DFT results

## BaRh2Ge2 (I4/mmm)
rev-vdW-DF2 results
density of states within about 0.4 eV of the Fermi level: 0.375 states/eV per atom

## SeTe3W2, sheet
hybrid DFT (HSE06) results
calculated widest gap near the Fermi level: 1.593 eV
calculated gap between filled and empty levels: 1.593 eV

## Cs3RbGd4Se8 (R-3m)
hybrid DFT (HSE06) results
net magnetic moment: 1.75 μB/atom

## Al5PdZr (No. 123), point defect Pt_Pd, 1 out of 4
PET-OMat-S (machine-learned potential) results
substitution energy: -0.65 eV

## Cd3S3TeZn (No. 156), (11-20) surface, 8.3 Å thick film
DFT (PBEsol) results
electron affinity: 4.03 eV

## Bi2In3Sr2 (No. 12)
DFT (LDA) results
calculated band gap: 0.00 eV

## RhPt3Pd3 (R-3), neutral Pd-on-Pt antisite, 28-atom cell, from the pure elements
vdW-DF3-opt2 results
remark: doubtful: it includes the strain energy of another functional's geometry
formation energy: 0.06 eV

## AgGaLaSc, (110) film, around 13 angstroms thick, outermost gallium swapped out for tin
DFT (r2SCAN) results
work function: 3.19 eV

## Al2SrTe4, (100) film, approximately 12 Å thick, indexed in the ordered unit cell, with S on the outermost Te sites
DFT (PBEsol) results
electron affinity: 3.32 eV

## beta-MoSi2, point defect Te_Si, 1 out of 18
DFT (r2SCAN) results
lattice constant a: 4.640 Å
lattice constant c: 6.651 Å
mean distance from the doped site to its 10 nearest neighbours: 2.738 Å
change in volume per atom: 3.596 %

## BCo2Ni (No. 5), point defect N_B, 1 out of 8
DFT (r2SCAN) results
density of states within about 0.4 eV of the Fermi level: 0.739 states/eV per atom
spin polarisation near the Fermi level: -51.70 %
net spin moment of the cell: 25.86 μB
largest spin moment on one atom: 1.853 μB

## BaMnO8S2 (No. 150), point defect V_O^{0} (3-fold site), supercell of 36 atoms
r²SCAN+rVV10 results
net spin moment of the cell: 15 μB
largest spin moment on one atom: 4.392 μB

## AgAu6Sr2Zn (No. 12), point defect V_Sr^{0}, supercell of 30 atoms
hybrid DFT (HSE06) results
density of states within about 0.4 eV of the Fermi level: 0.296 states/eV per atom

## InIrY2 (No. 123), (110) surface, 4.9 Å thick film
DFT (r2SCAN) results
work function: 3.31 eV

## SSe7TaW3 (No. 156), point defect V_Se^{0} (site 6 of 7), 36-atom cell, μi = μi(pure element)
r²SCAN+SOC results
remark: doubtful: it includes the strain energy of another functional's geometry
formation energy: 3.16 eV

## inverse Heusler CoMn2Si
vdW-DF2 results
calculated band gap: 0.00 eV